Calculations on tetragonal Nb4N3 with optB88-vdW//rev-vdW-DF2 (remark: not checked against measurements) yield a harmonic enthalpy of formation at 298 K (from solid Nb and N2 gas at 1 bar) of -1.138 eV/atom. With CCSD(T)//ωB97X-D3(BJ), we obtain for the gas-phase ion-pair formation e⁻ + GeFBr → GeF⁺ + Br⁻ + e⁻ (remark: not checked against measurements) a thermochemical threshold energy at 0 K of 7.79 eV. Calculations on the point defect N_{C} in cubic diamond (C) (q = 0, C3v) with r2SCAN yield a mean distance from N to 3 C neighbours (for the defect's N) of 1.473 Å and a net spin moment of 1 μB. Calculations on the decomposition of surface-bound SiH2I to surface-bound SiH2 and iodine adatom on Cu(111) with harmonic transition-state theory on rev-vdW-DF2 (remark: this method missed its lab check on barriers) yield a log10 of the forward rate constant in s⁻¹ (200 °C) of 12.6, a log10 of the forward rate constant in s⁻¹ (300 °C) of 12.6, a log10 of the forward rate constant in s⁻¹ (400 °C) of 12.6 and a log10 of the backward rate constant in s⁻¹ (300 °C, per site at unit coverages) of 11.5. With HSE06, we obtain for CaNiGa2 [#63] (r2SCAN cell and atomic positions, with b > c > a) a ballistic conductance per area (across the (111) plane) of 0.612 ×10¹⁵ S/m². Calculations on gaseous LiF (name: lithium fluoride) with ωB97M-V without VV10//ωB97X-D3(BJ) yield a dipole moment of 6.26 D. Calculations on MoCl5 adsorbed on a full inhibitor layer of aniline (bound by aniline + OH* → C6H6N* + H2O; 4.2 per nm²), less one molecule per cell, on amorphous HfO2 with 6.7 OH/nm² (10 Pa gas pressure, 1.19 nm² cell) with transition-state theory on HSE06-D3(BJ)//r²SCAN+rVV10 (remark: not checked against measurements; one patch of a glass that a learned potential made; with estimated vibrations) yield a log10 of the equilibrium fractional coverage by the intact molecule, ignoring reactions (400 °C) of -0.8. Calculations on the point defect Be_{Si} in ordered Ge0.25Si0.75 [#115] (ordered alloy, 2g site coordinated by 2 Si and 2 Ge, mean distance 2.38 Å) with r2SCAN yield a distance from the Be atom to its nearest neighbour, Si (charge -1) of 2.21 Å and a displacement of the Be atom from the lattice site (charge -1) of 0.04 Å. Calculations on an inhibitor layer of pyridine (bound by pyridine → pyridine*) on amorphous SiO2 with 4.1 OH per nm² (1.45 nm² cell) with optB88-vdW//r²SCAN+rVV10 (remark: r2SCAN+rVV10 missed its lab check on layers' densities and losses; one more molecule would fit; one patch of a glass that a learned potential made; the slab has a lower form; this layer may not form) yield a reaction energy per added molecule (from 1.4 to 2.1 per nm²) of -0.88 eV and a reaction energy per added molecule (from 2.1 to 2.8 per nm²) of -0.80 eV. With r²SCAN ΔSCF, we obtain for the point defect Al_{Si} in hafnon (HfSiO4) (charge -1, atom: O with 1 Al at 1.72 Å and 2 Hf at 2.03 to 2.18 Å, 1.7 Å from the defect) (remark: such values missed their lab check) a core-level O 1s binding-energy shift (relative to the perfect crystal) of -1.24 eV, an initial-state part of the O 1s shift (relative to the perfect crystal) of -1.10 eV and a final-state (screening) part of the O 1s shift (relative to the perfect crystal) of -0.14 eV. With PBE0-D3(BJ), we obtain for gaseous SbCl3(OMe2) a shortest Sb-Cl distance (centre to ligand) of 2.351 Å, a longest Sb-Cl distance (centre to ligand) of 2.364 Å, a Sb-O distance (centre to ligand) of 2.711 Å, an intrinsic atomic orbital charge on the central Sb of 1.09 e and a Bader charge on the central Sb of 1.65 e. With a collision-limit estimate on r²SCAN-D4//PBE0-D3(BJ), we obtain for the gas-phase reaction Zr(NMe2) → Zr + NMe2 (remark: not checked against measurements; a ground state's spin is unsure; spin-orbit coupling is treated only roughly) a log10 of an upper bound on the high-pressure rate constant in s⁻¹ (200 °C) of -19.4, a log10 of an upper bound on the high-pressure rate constant in s⁻¹ (300 °C) of -13.1 and a log10 of an upper bound on the high-pressure rate constant in s⁻¹ (400 °C) of -8.6. With rev-vdW-DF2, we obtain for Mg in place of one Si atom 2.5 Å below the Si-terminated tetragonal WSi2(112) surface a height of Mg above the clean surface's top atoms of -2.50 Å, a displacement of Mg from the lattice site of 0.08 Å, a distance from Mg to the nearest Si of 2.54 Å, a distance from Mg to the nearest W of 2.68 Å, a Bader charge of Mg of 1.49 e and a largest displacement of a host atom of 0.46 Å. Calculations on an O atom (bonded to 1 In and 2 Ga at 1.86 to 2.09 Å) in amorphous In-Ga-Zn oxide (In:Ga:Zn = 5:1:3) (defect-free, quenched sample 4) with r²SCAN with semicore states (remark: such values missed their lab check; a learned potential made the glass) yield a quadrupole coupling C_Q of ¹⁷O of 6.50 MHz. Calculations on the intermediate in the aqueous cleavage of the Si-O bond of Si(OH)2-O in the ring Si(OH)2O(SiH2O)3 (a cluster model of SiO2) by OH⁻ (3 further explicit waters, etchant at 1 mol/L, associative path; at this point: adduct) with B3LYP-D4/C-PCM yield a Si-O distance (bond to the leaving group) of 1.692 Å. With PW6B95-D3(BJ)//ωB97X-D3(BJ), we obtain for the gas-phase oxidative addition Ir(MeCp) + H2O → IrH(MeCp)(OH) (remark: the same calculation in ωB97M-V missed its lab check on activation energies; strong spin-orbit coupling is left out) an activation enthalpy at 298 K (from separated reactants, singlet path) of -59.7 kJ/mol.